elementary step *Al(CH3)3Cl + *MoOCl2 → *Al(CH3)2Cl + *MoO(CH3)Cl2 on the Mo(110) surface by harmonic transition-state theory on RPBE//rev-vdW-DF2 (remark: a pose with a barely broken bond is lower; close to its periodic image, so may depend on the cell's size; a lower path, on which other bonds change too, may exist; only an estimate, as no saddle converged) -> log10 of the forward rate coefficient in s⁻¹ per surface site at 200 °C, for unit coverages of the reactants -0.1, log10 of the forward rate coefficient in s⁻¹ per surface site at 300 °C, for unit coverages of the reactants 1.8, log10 of the forward rate coefficient in s⁻¹ per surface site at 400 °C, for unit coverages of the reactants 3.1
SiH2CH3(a) → SiHCH3(a) + H(a) on the Ru(0001) facet by harmonic transition-state theory on RPBE//rev-vdW-DF2 (remark: a bond is so stretched that an adsorbate may be little more than its pieces) -> log10 of the forward rate coefficient in s⁻¹ at 200 °C 11.5, log10 of the forward rate coefficient in s⁻¹ at 300 °C 11.7, log10 of the forward rate coefficient in s⁻¹ at 400 °C 11.9, log10 kb (s⁻¹ per site, unit coverages) at 300 °C 10.9
the reaction Ir(cyclo[CCH2CH2CHCHCH2CH2CH])(MeCp)* → Ir(MeCp)* + cyclo[CCH2CH2CHCHCH2CH2CH]* on Ir(211) by harmonic transition-state theory on r²SCAN+rVV10//rev-vdW-DF2 (remark: the same calculation in rev-vdW-DF2 missed its lab check on barriers) -> log10 of the forward rate coefficient in s⁻¹ at 200 °C 12.3, log10 of the forward rate coefficient in s⁻¹ at 300 °C 12.3, log10 of the forward rate coefficient in s⁻¹ at 400 °C 12.4, log10 kb (s⁻¹ per site, unit coverages) at 300 °C 7.1
reaction cyclo[CH2CH2CHCHCH]* → CpH* + H* on Si-terminated tetragonal MoSi2(112) by harmonic transition-state theory on optB88-vdW//rev-vdW-DF2 (remark: the same calculation in rev-vdW-DF2 missed its lab check on barriers; the surface itself rearranges) -> log10 of the forward rate coefficient in s⁻¹ at 200 °C 5.3, log10 of the forward rate coefficient in s⁻¹ at 300 °C 6.9, log10 of the forward rate coefficient in s⁻¹ at 400 °C 8.0
reaction Rh(acac)(CO)2* → Rh(CH3C(O)CHC(CH2)O)(CO)2* + H* on Rh(111) precovered with 6.4 CH3 per nm², 1.57 nm² cell, acac: acetylacetonate by harmonic transition-state theory on rev-vdW-DF2 (remark: this method missed its lab check on clean surfaces' barriers; the barrier may be too high, as the path starts above the reactants' lowest state; may be too fast, as any rise to the separated fragments isn't counted) -> log10 of the forward rate coefficient in s⁻¹ at 200 °C -0.3, log10 of the forward rate coefficient in s⁻¹ at 300 °C 1.8, log10 of the forward rate coefficient in s⁻¹ at 400 °C 3.3, log10 of the reactive sticking coefficient at 300 °C, neglecting site blocking by the layer 0.0